Calculated properties

1. pair of bare Ru(0001) and, as its reference, amorphous InGaZnO4 with 6.9 OH/nm², initial uptake of tricarbonyl(trimethylenemethane)ruthenium after the inhibitor (dimethylamino)trimethylsilane (100 Pa; a layer with a one-molecule gap in each cell wherever it stays), precursor gas at 10 Pa: transition-state theory on optB88-vdW//r²SCAN+rVV10 (no better than guessing on published processes) (remark: r2SCAN+rVV10 missed its lab check on sticking probabilities; first steps on ideal surfaces, not a film's selectivity; one patch of a glass that a learned potential made; the limits are for a further step that takes 1 s or no time; the slab has a lower form; this approach missed its lab check on selectivity; uptake on InGaZnO4 is rough; uptake on Ru(0001) may be too high) lower limit of log_10[R_uptake(Ru(0001))/R_uptake(InGaZnO4)] at 150 °C 19.8, lower limit of log_10[R_uptake(Ru(0001))/R_uptake(InGaZnO4)] at 250 °C 16.9, lower limit of log_10[R_uptake(Ru(0001))/R_uptake(InGaZnO4)] at 350 °C 14.9, upper limit of log10 of the uptake rate on Ru(0001) over that on InGaZnO4 at 150 °C 25.2, upper limit of log10 of the uptake rate on Ru(0001) over that on InGaZnO4 at 250 °C 21.2, upper limit of log10 of the uptake rate on Ru(0001) over that on InGaZnO4 at 350 °C 18.5